ωB97M-V without VV10//ωB97X-D3(BJ) run on gaseous BMe2(AsH3), name: (arsine)dimethylboron (remark: not checked against measurements) finished: electronic contribution to the mean static polarizability = 13.0 Å3
RPBE//rev-vdW-DF2 run on SiCl2(CH3)2(a) → SiCl(CH3)2(a) + Cl(a) on the Ni(111) facet (remark: not checked against measurements) finished: Δ_rE for separately adsorbed species = -0.54 eV
r2SCAN meta-GGA run on amorphous Ga-Zn-O with Ga:Zn = 1:5, O atom (neighbours Ga at 1.84 Å (which has 3 O), Zn at 1.92 Å (3 O), Zn at 1.94 Å (4 O); 2.8 Å from the defect) at an O vacancy (charge +1; the missing O was bonded to 1 Ga and 3 Zn; nearest metals Ga at 1.8 Å, Zn at 2.3 Å, Zn at 2.3 Å, Zn at 2.4 Å and Zn at 3.5 Å) (remark: not checked against measurements; a learned potential made the glass; this form is never the stable one in HSE06) finished: isotropic hyperfine interaction constant of the ¹⁷O nucleus = -47.8 MHz, smallest-magnitude principal value of the ¹⁷O hyperfine tensor = -28.2 MHz, ¹⁷O hyperfine coupling A_yy (intermediate-magnitude principal value) = -28.5 MHz, ¹⁷O HFC tensor principal value of greatest magnitude = -86.9 MHz
HSE06 ΔSCF run on 4H-SiC(1-100)/SiO2 interface structure, Si atom (bonded to 4 C at 1.88 to 1.89 Å; 6.4 Å into the 4H-SiC from the interface) in a stack (remark: atoms' shifts narrowly missed their lab check; one small model of the interface; the frozen core made Si's shifts 12% too large in test molecules) finished: ΔBE(Si 2p) vs. the 4H-SiC interior mean = 0.00 eV
harmonic transition-state theory on optB88-vdW//rev-vdW-DF2 run on reaction CoCp(CO)2* + H* → Co(CO)2* + CpH* on Al/Co-terminated CoAl(110) (remark: the same calculation in rev-vdW-DF2 missed its lab check on barriers; the program warned about an electronic state; only an estimate, as no saddle converged) finished: log10 of the forward rate constant in s⁻¹ at 200 °C, per site at unit coverages = 0.2, log10 of the forward rate constant in s⁻¹ at 300 °C, per site at unit coverages = 2.8, log10 of the forward rate constant in s⁻¹ at 400 °C, per site at unit coverages = 4.6
transition-state theory on HSE06-D3(BJ)//r2SCAN+rVV10 run on amorphous SiO2 surface with an OH density of 4.1 nm⁻², reaction O-H* + O-Mg(C5H5)* → (O)2Mg* + CpH (later ligand exchange; following O-H* + MgCp2 → O-Mg(C5H5)* + CpH; the grafted Mg is bonded to one O and one OH of the surface), 1.45 nm² cell (remark: r2SCAN+rVV10 missed its lab check on barriers; one patch of a glass that a learned potential made; the products lie above the transition state) finished: base-10 logarithm of the barrier-crossing rate constant in s⁻¹ at 100 °C = 5.1, base-10 logarithm of the barrier-crossing rate constant in s⁻¹ at 200 °C = 6.7, base-10 logarithm of the barrier-crossing rate constant in s⁻¹ at 300 °C = 7.8, base-10 logarithm of the barrier-crossing rate constant in s⁻¹ at 400 °C = 8.5
r2SCAN-D4//ωB97X-D3(BJ) run on gas-phase addition pathway from WO2Cl2 + BCl3 to WO(BCl2O)Cl3 (remark: not checked against measurements) finished: heat of reaction ΔH at 298 K = -90.6 kJ/mol
r2SCAN+rVV10 run on free-standing (111) slab of polar orthorhombic (Pca21) Hf0.5Zr0.5O2 with 2 cation layers, polar axis c, Hf and Zr in alternate planes, with 4 H2O taken up on each face per 45 Å² cell (remark: not checked against measurements) finished: film-center polar displacement along the bulk polar direction divided by the bulk polar displacement = 73 %, abs. IP polar displacement, cations vs. anions, film center = 0.221 Å, polar shift of the cation sublattice against the anion sublattice at the slab center, toward the positive face = 0.050 Å